crystal  symmetry  case  method  remark  result
BiAuO$_{2}$  #99  -  SevenNet-l3i5 (machine-learned potential)  doubtful: it relaxed to a cell whose proportions differ from the given one's by over 8%  min. optical phonon freq. at Γ (imag. as negative) 46.17 cm-1
α-stannous oxide  #129  -1.5% equibiaxial strain in (001)  LDA  -  min. optical phonon freq. at Γ (imag. as negative) 118.0 cm-1
FeRu  P4/mmm  +1% uniaxial strain along [100], other dimensions held  PBE  doubtful  min. optical phonon freq. at Γ (imag. as negative) 94.23 cm-1
In$_{8}$P$_{5}$As$_{3}$  #6  -  GFN1-xTB (tight binding)  -  min. optical phonon freq. at Γ (imag. as negative) 23.88 cm-1
La$_{2}$NP  #166  -  PET-OMAD-S (machine-learned potential)  -  min. optical phonon freq. at Γ (imag. as negative) -67.04 cm-1
GaIn$_{2}$N$_{3}$  #44  -  r2SCAN  -  min. optical phonon freq. at Γ (imag. as negative) 108.0 cm-1
V2N  P-3m1  on the lattice of Ta2N  PBE  -  min. optical phonon freq. at Γ (imag. as negative) 182.0 cm-1
Ag$_{2}$SbPS$_{4}$  #12  -  PET-OMAD-S (machine-learned potential)  -  min. optical phonon freq. at Γ (imag. as negative) -214.3 cm-1
V$_{2}$CN  #123  -  GFN1-xTB (tight binding)  -  min. optical phonon freq. at Γ (imag. as negative) 158.4 cm-1
titania (TiO$_{2}$)  #137  -  PET-OMat-S (machine-learned potential)  -  min. optical phonon freq. at Γ (imag. as negative) -62.58 cm-1
Ti$_{2}$SrB$_{2}$O$_{7}$  #155  -  MACE-MPA-0+D3(BJ) (machine-learned potential)  -  min. optical phonon freq. at Γ (imag. as negative) 33.69 cm-1
AuNbZrLi  #25  -  SevenNet-l3i5 (machine-learned potential)  -  min. optical phonon freq. at Γ (imag. as negative) 15.98 cm-1
HfSnO4  Cmmm  +2.4% uniaxial strain along [100]  PBEsol  -  min. optical phonon freq. at Γ (imag. as negative) 116.2 cm-1
Sc$_{2}$InN$_{3}$  #71  -  PBEsol  -  min. optical phonon freq. at Γ (imag. as negative) 135.2 cm-1
hcp copper  -  -0.8% equibiaxial strain in (0001)  PBEsol  -  min. optical phonon freq. at Γ (imag. as negative) 109.1 cm-1
zinc blende boron monophosphide  #216  under uniaxial strain of -1.5% in the [111] direction  GFN1-xTB (tight binding)  -  min. optical phonon freq. at Γ (imag. as negative) 787.1 cm-1
SnSi$_{5}$  #44  -  GFN1-xTB (tight binding)  -  min. optical phonon freq. at Γ (imag. as negative) 73.43 cm-1
Cd$_{3}$S$_{2}$Te  #156  -3% equibiaxial strain in (0001)  LDA  -  min. optical phonon freq. at Γ (imag. as negative) 25.91 cm-1
Ni$_{2}$Th  #191  -  PBEsol  -  min. optical phonon freq. at Γ (imag. as negative) 97.87 cm-1
Be$_{2}$MgAs$_{2}$  #164  -  LDA  -  min. optical phonon freq. at Γ (imag. as negative) 98.68 cm-1; ⟨ε$_{∞}$⟩ 10.65; mean long-wavelength refractive index 3.264; optical anisotropy Δn (n$_{e}$ − n$_{o}$) 0.049
Cd4TeS3  P-43m  -  LDA  -  min. optical phonon freq. at Γ (imag. as negative) 44.41 cm-1
Al$_{2}$Ga$_{3}$ScN$_{6}$  #8  -  PET-OMAD-S (machine-learned potential)  -  min. optical phonon freq. at Γ (imag. as negative) 133.7 cm-1
Pb$_{2}$KPCl$_{2}$  #187  -  PET-MAD-S 1.6 (machine-learned potential)  -  min. optical phonon freq. at Γ (imag. as negative) 36.32 cm-1
FeHf2NbO8  Cmm2  -  PET-OMat-S (machine-learned potential)  -  min. optical phonon freq. at Γ (imag. as negative) 65.63 cm-1